crystal & symmetry & functional & heat of formation [eV/atom] \\
\hline
Mg2BaP2 & I4/mmm & r²SCAN & -1.10 \\